{"formula": "VMn₂Co", "sg": "Fm-3m", "xc": "LDA", "remark": "doubtful", "net magnetic moment μ [μB per atom]": 1.1}
{"formula": "Hf₂FeCu (1 1 0) surface", "sg": "P4/mmm", "case": "6.6 Å thick", "xc": "HSE06", "net magnetic moment μ [μB per atom]": 0.1}
{"formula": "TiWCo₅RuAl₄", "sg": "Pmmm", "xc": "BEEF-vdW", "net magnetic moment μ [μB per atom]": 0.2}
{"formula": "Hf₂MnRh (1 1 0) surface", "sg": "P4/mmm", "case": "6.7 Å thick", "xc": "r2SCAN", "net magnetic moment μ [μB per atom]": 0.6}
{"formula": "CoNi₂Cu₅ (11-20) surface", "sg": "R3m", "case": "3.7 Å thick", "xc": "r2SCAN+rVV10", "net magnetic moment μ [μB per atom]": 0.4}
{"formula": "Fe5Ga", "sg": "C2/m", "xc": "r2SCAN", "net magnetic moment μ [μB per atom]": 2.1}
{"formula": "Cu₂BiO₄", "sg": "I4₁/a", "xc": "HSE03", "net magnetic moment μ [μB per atom]": 0.1}
{"formula": "TiVO₄ (0 0 1) surface", "sg": "C2/m", "case": "12.3 Å thick", "xc": "HSE06", "net magnetic moment μ [μB per atom]": 0.2}
{"formula": "MnGa₁₂ (0 0 1) surface", "sg": "Im-3", "case": "3.7 Å thick", "xc": "HSE06", "net magnetic moment μ [μB per atom]": 0.3}
{"formula": "Cs₂ReFBr₅", "sg": "I4mm", "xc": "HSE06", "remark": "not the ground state", "net magnetic moment μ [μB per atom]": 0.3}
{"formula": "Ag₂MoBr₆", "sg": "R-3", "case": "freestanding sheet, 1L nanosheet", "xc": "rVV10", "net magnetic moment μ [μB per atom]": 0.2}
{"formula": "monoclinic GdNbO₄", "xc": "r2SCAN", "net magnetic moment μ [μB per atom]": 1.2}
{"formula": "V₂ZrCrN₄", "sg": "Pmmm", "xc": "HSE06", "net magnetic moment μ [μB per atom]": 0.9}
{"formula": "Cr₂MnZnF₈ (1 0 0) surface", "sg": "C2/m", "case": "10.2 Å thick", "xc": "PBEsol", "remark": "not the ground state", "net magnetic moment μ [μB per atom]": 1.1}
{"formula": "PrNi₅", "sg": "P6/mmm", "xc": "PBEsol", "net magnetic moment μ [μB per atom]": 0.0}
{"formula": "RhCo₃Ni₂Al₆", "sg": "C2/m", "xc": "PBEsol", "net magnetic moment μ [μB per atom]": 0.1}
{"formula": "CrAl₈ (0 0 1) surface", "sg": "I4/mmm", "case": "5.9 Å thick", "xc": "HSE06", "net magnetic moment μ [μB per atom]": 0.5}
{"formula": "Ni₅Si (0 0 1) surface", "sg": "Pmmn", "case": "9.8 Å thick", "xc": "PBEsol", "net magnetic moment μ [μB per atom]": 0.1}
{"formula": "FeCo₅ (0 1 0) surface", "sg": "Cmmm", "case": "21.0 Å thick", "xc": "PBEsol", "net magnetic moment μ [μB per atom]": 1.8}
{"formula": "Ti₃VCo₄ (1 1 0) surface", "sg": "P4/mmm", "case": "8.3 Å thick", "xc": "PBEsol", "net magnetic moment μ [μB per atom]": 0.2}
{"formula": "ordered Mn₃Si₁.₅Ge₀.₅", "sg": "R3m", "xc": "PBEsol", "net magnetic moment μ [μB per atom]": 0.6}
{"formula": "Co₄NiAl₃ (11-20) surface", "sg": "R3m", "case": "3.9 Å thick", "xc": "r2SCAN", "net magnetic moment μ [μB per atom]": 1.0}
{"formula": "TiMnFePt", "sg": "F-43m", "xc": "PBEsol+SOC", "net magnetic moment μ [μB per atom]": 1.2}
{"formula": "CrSCl", "sg": "Pmmn", "xc": "rVV10", "net magnetic moment μ [μB per atom]": 1.0}